Q: What does GGA-PBEsol give for Pb substituting for Mo in 2H-MoTe2 (P63/mmc) (1 in 8) (remark: doubtful: it includes the strain energy of another functional's geometry)?
A: The ΔE$_{sub}$ is 3.23 eV.

Task: estimate the HSE result for Ti$_{La}$ in anti-ThCr2Si2-type La$_2$BiO$_2$ (1 in 10).
Answer: ΔE$_{sub}$ 2.47 eV